{"compound": "hexagonal PtFe3", "space_group": "P63/mmc", "method": "SevenNet-0 (machine-learned potential)", "formation energy [eV per atom]": -0.2}
{"compound": "monoclinic PdMnO4", "space_group": "P21/c", "system": "neutral Mn_Pd center, pure-element reservoirs, 36-atom supercell", "method": "HSE06", "remark": "doubtful: it includes the strain energy of another functional's geometry", "formation energy [eV]": -4.0}
{"compound": "hexagonal AlAuHf", "space_group": "P-6m2", "system": "neutral V_Al center, simulation box of 36 atoms", "method": "PBEsol", "remark": "doubtful", "density of states within about 0.4 eV of the Fermi level [states/eV per atom]": 0.555}
{"compound": "tetragonal Co2FeW", "space_group": "P4/mmm", "system": "Ni_Fe center, 1 in every 8 substituted", "method": "r²SCAN", "lattice constant a [Å]": 3.539, "lattice constant c [Å]": 3.608, "mean distance from the doped site to its 12 nearest neighbours [Å]": 2.527, "change in volume per atom [%]": 0.105}
{"compound": "V2Sn2S3Se5", "space_group": "Cm", "system": "sheet, 1 layer", "method": "HSE12s", "theoretical band gap [eV]": 0.0}
{"compound": "tetragonal Al2PdFe", "space_group": "P4/mmm", "method": "PBEsol+DMFT", "theoretical band gap [eV]": 0.0}
{"compound": "hcp Ca(0001) surface", "space_group": "P63/mmc", "system": "12.8 Å thick layer", "method": "r²SCAN", "theoretical band gap [eV]": 0.0, "measured": "bulk Ca (fcc, Fm-3m): band gap 0 eV (a metal, no gap)"}
{"compound": "α-FeSi2", "system": "Zr_Fe center, 1 in every 8 substituted", "method": "PBEsol", "density of states within about 0.4 eV of the Fermi level [states/eV per atom]": 0.524, "spin polarisation near the Fermi level [%]": 8.63, "net spin moment of the cell [μB]": 2.608, "largest spin moment on one atom [μB]": 0.412}
{"compound": "tetragonal ordered Ta0.8Nb0.2C(001) surface", "space_group": "I4/m", "system": "6.7 Å thick layer", "method": "r²SCAN+SOC", "work function [eV]": 3.5}
{"compound": "tetragonal ThSiSe", "space_group": "I4/mmm", "system": "neutral Se_Si center, simulation box of 30 atoms", "method": "GAM", "remark": "doubtful", "density of states within about 0.4 eV of the Fermi level [states/eV per atom]": 0.259}
{"compound": "trigonal VMo3S3Se5", "space_group": "P3m1", "system": "Fe_Mo center (site 1 of 3), 1 in every 9 substituted", "method": "r²SCAN+rVV10", "substitution energy [eV]": 3.1}
{"compound": "orthorhombic Zn2Ca5Sb", "space_group": "Fmmm", "method": "PBEsol", "density of states within about 0.4 eV of the Fermi level [states/eV per atom]": 0.863}
{"compound": "monoclinic Al4In3As5Sb2", "space_group": "Cm", "system": "Pb_In center (site 2 of 3), 1 in every 9 substituted", "method": "LDA", "remark": "doubtful: it includes the strain energy of another functional's geometry", "substitution energy [eV]": 1.3}
{"compound": "Sb2OS2", "space_group": "Cmc21", "method": "WC", "remark": "doubtful: it relaxed to a cell whose proportions differ from the given one's by over 8%", "lowest optical phonon at the zone centre (negative if imaginary) [cm⁻¹]": 50.46}
{"compound": "tetragonal ScY2MgC", "space_group": "P4/mmm", "system": "neutral Mg_Sc center, simulation box of 40 atoms", "method": "PBEsol", "density of states within about 0.4 eV of the Fermi level [states/eV per atom]": 0.903}
{"compound": "orthorhombic PtPdY2As2", "space_group": "Pmc21", "method": "MACE-MPA-0 (machine-learned potential)", "shear modulus (Hill average) [GPa]": 38.97, "Young's modulus (Hill average) [GPa]": 104.2, "highest zone-centre vibration of the computed cell [cm⁻¹]": 218.2, "Poisson's ratio (Hill average)": 0.337, "longitudinal speed of sound in a polycrystal [km/s]": 4.303, "transverse speed of sound in a polycrystal [km/s]": 2.133}